When MgMnGaO4 [P4122] is calculated with r2SCAN+U shifted to the HSE06 gap, the onset of direct absorption at 1 per μm is 3.32 eV, the calculated onset above band gap is 0.08 eV, the onset of direct absorption at 10 per μm is 5.09 eV, the direct absorption at 589 nm is 0.00 per μm and the efficiency of an ideal solar cell 0.5 μm thick by direct absorption is 0.9 %. We ran r2SCAN+rVV10 on C₁₀H₁₂N₂O₄Zn [#13] and found that its field gradient Vzz (N) is -6.09 ×10²¹ V/m², its field gradient's asymmetry (N) is 0.41, its quadrupole coupling size (N) is 3.01 MHz, its highest NQR line (N) is 2.57 MHz, its field gradient Vzz (Zn) is -4.22 ×10²¹ V/m² and its field gradient's asymmetry (Zn) is 0.62. When Pm₂TbYN₄ [#10] is calculated with DFT-r2SCAN, the volume is 15.7 Å³ per atom. When TlAg₂SnCl₈ [#2] is calculated with r2SCAN+rVV10, the states at Fermi level with spin-orbit coupling is 0.20 per eV per atom. When Ta₂GaSb₃ [#115] is calculated with DFT-r2SCAN, the reflectance (450 nm) is 49 %, the reflectance (550 nm) is 47 %, the reflectance (633 nm) is 47 % and the reflectance (650 nm) is 47 %. When AgBi₃O₂(PO₄)₂ [#1] is calculated with DFT-r2SCAN, the elastic constant (C44) is 24.7 GPa, the elastic constant (C55) is 27.6 GPa, the elastic constant (C66) is 29.6 GPa, the elastic constant (C14) is -4.4 GPa, the elastic constant (C15) is -8.1 GPa and the elastic constant (C16) is 6.8 GPa. When MgTiZn6 [P4/mmm] is calculated with DFT-r2SCAN, the shear modulus is 30.0 GPa, the Young's modulus is 80.9 GPa, the Poisson ratio is 0.35, the density is 6.37 g/cm³, the hydrostatic bulk modulus is 88.1 GPa and the universal anisotropy index is 5.0. We ran DFT-r2SCAN on Sc3InS [Pm-3m] and found that its states at the Fermi level is 0.49 per eV per atom. We ran DFT-r2SCAN on HfNi₂Pt [#123] and found that its resistivity times mean free path along worst axis is 78.0 ×10⁻¹⁶ Ω m². When C₁₂H₂₄MnN₁₀O₈ [#2] is calculated with r2SCAN+rVV10, the electrons per atom (filled shells, N 2p) is 3.2, the band centre from the valence band top (filled shells, N 2p) is -5.15 eV, the electrons per atom (filled shells, H 1s) is 0.5 and the band centre from the valence band top (filled shells, H 1s) is -8.00 eV. When Ag2SnTe2Se [Cmc21] is calculated with r2SCAN+rVV10, the elastic constant (C11) is 59.9 GPa, the elastic constant (C12) is 39.1 GPa, the elastic constant (C13) is 34.8 GPa, the elastic constant (C22) is 60.6 GPa, the elastic constant (C23) is 33.0 GPa and the elastic constant (C33) is 74.1 GPa. When CaSbAs [#63] is calculated with r2SCAN+rVV10, the reflectance (450 nm) is 44 %, the reflectance (550 nm) is 58 %, the reflectance (633 nm) is 62 % and the reflectance (650 nm) is 63 %.